| crystal | space group | system | functional | remark | result |
|---|---|---|---|---|---|
| AgPdAuF6 | P42nm | n-type carriers | r2SCAN + SOC | The undoped crystal's own electrons and holes change the coefficient by 10 μV/K or more up to 10¹⁹ per cm³ at 600 K and up to 10²⁰ at 900 K, and the second set's often at heavier doping and lower temperature too. Those values hang on the gap, and on giving electrons and holes the same relaxation time. r2SCAN usually makes a gap too narrow. HSE06 gives these bands a gap of 1.04 eV | S (900 K, doping 1e+18 cm⁻³) -268 uV/K; S (900 K, doping 1e+19 cm⁻³) -273 uV/K; S (900 K, doping 1e+20 cm⁻³) -285 uV/K; S (900 K, doping 1e+21 cm⁻³) -159 uV/K |
| orthorhombic Ga2Se3 | Imm2 | holes | r2SCAN + SOC | The undoped crystal's own electrons and holes change the coefficient by 10 μV/K or more up to 10¹⁸ per cm³ at 900 K, and the second set's often at heavier doping and lower temperature too. Those values hang on the gap, and on giving electrons and holes the same relaxation time. r2SCAN usually makes a gap too narrow. HSE06 gives these bands a gap of 1.61 eV | S (900 K, doping 1e+18 cm⁻³) 668 uV/K; S (900 K, doping 1e+19 cm⁻³) 484 uV/K; S (900 K, doping 1e+20 cm⁻³) 288 uV/K; S (900 K, doping 1e+21 cm⁻³) 105 uV/K |
| Ba3In2O5Te | P4/mmm | n-type carriers | HSE06 + SOC | - | S (900 K, doping 1e+18 cm⁻³) -189 uV/K; S (900 K, doping 1e+19 cm⁻³) -228 uV/K; S (900 K, doping 1e+20 cm⁻³) -95 uV/K |
| BiCuMo2O8 | P1 | holes | HSE06 + SOC | - | S (900 K, doping 1e+18 cm⁻³) 773 uV/K; S (900 K, doping 1e+19 cm⁻³) 582 uV/K; S (900 K, doping 1e+20 cm⁻³) 384 uV/K; S (900 K, doping 1e+21 cm⁻³) 182 uV/K |
| alpha-RuP4 | P21/c | electrons | HSE06 + SOC | - | S (900 K, doping 1e+18 cm⁻³) -768 uV/K; S (900 K, doping 1e+19 cm⁻³) -573 uV/K; S (900 K, doping 1e+20 cm⁻³) -376 uV/K; S (900 K, doping 1e+21 cm⁻³) -184 uV/K |
| Cu3PSe2S2 | Pmn21 | electrons | r2SCAN + SOC | The undoped crystal's own electrons and holes change the coefficient by 10 μV/K or more up to 10¹⁹ per cm³ at 900 K, and the second set's often at heavier doping and lower temperature too. Those values hang on the gap, and on giving electrons and holes the same relaxation time. r2SCAN usually makes a gap too narrow. HSE06 gives these bands a gap of 1.56 eV | S (900 K, doping 1e+18 cm⁻³) -278 uV/K; S (900 K, doping 1e+19 cm⁻³) -491 uV/K; S (900 K, doping 1e+20 cm⁻³) -319 uV/K; S (900 K, doping 1e+21 cm⁻³) -141 uV/K |
| BaPt(PO4)2 | C2/m | n-type carriers | HSE06 + SOC | - | S (900 K, doping 1e+18 cm⁻³) -780 uV/K; S (900 K, doping 1e+19 cm⁻³) -582 uV/K; S (900 K, doping 1e+20 cm⁻³) -383 uV/K; S (900 K, doping 1e+21 cm⁻³) -182 uV/K |
| SrAuScSe3 | P21/m | electrons | r2SCAN + SOC | The undoped crystal's own electrons and holes change the coefficient by 10 μV/K or more up to 10¹⁹ per cm³ at 300 K, up to 10²⁰ at 600 K and up to 10²⁰ at 900 K, and the second set's often at heavier doping and lower temperature too. Those values hang on the gap, and on giving electrons and holes the same relaxation time. r2SCAN usually makes a gap too narrow. HSE06 gives these bands a gap of 0.50 eV | S (900 K, doping 1e+18 cm⁻³) -21 uV/K; S (900 K, doping 1e+19 cm⁻³) -34 uV/K; S (900 K, doping 1e+20 cm⁻³) -110 uV/K |
| Al2(CN2)3 | R-3c | holes | HSE06 + SOC | - | S (900 K, doping 1e+18 cm⁻³) 821 uV/K; S (900 K, doping 1e+19 cm⁻³) 622 uV/K; S (900 K, doping 1e+20 cm⁻³) 424 uV/K; S (900 K, doping 1e+21 cm⁻³) 227 uV/K |
| ScGeSe3 | Cmc21 | holes | r2SCAN + SOC | The undoped crystal's own electrons and holes change the coefficient by 10 μV/K or more up to 10²¹ per cm³ at 300 K, up to 10²¹ at 600 K and up to 10²¹ at 900 K, and the second set's often at heavier doping and lower temperature too. Those values, of which some even have their sign reversed, hang on the overlap, and on giving electrons and holes the same relaxation time. r2SCAN can close a real gap. HSE06 gives these bands no gap | S (900 K, doping 1e+18 cm⁻³) -1 uV/K; S (900 K, doping 1e+19 cm⁻³) -1 uV/K; S (900 K, doping 1e+20 cm⁻³) -1 uV/K; S (900 K, doping 1e+21 cm⁻³) -4 uV/K |
| TiSn3O8 | Immm | n-type carriers | HSE06 + SOC | - | S (900 K, doping 1e+18 cm⁻³) -700 uV/K; S (900 K, doping 1e+19 cm⁻³) -502 uV/K; S (900 K, doping 1e+20 cm⁻³) -307 uV/K; S (900 K, doping 1e+21 cm⁻³) -134 uV/K |
| double perovskite Sr2AlTaO6 | Fm-3m | holes | r2SCAN + SOC | - | S (900 K, doping 1e+18 cm⁻³) 840 uV/K; S (900 K, doping 1e+19 cm⁻³) 642 uV/K; S (900 K, doping 1e+20 cm⁻³) 444 uV/K; S (900 K, doping 1e+21 cm⁻³) 247 uV/K |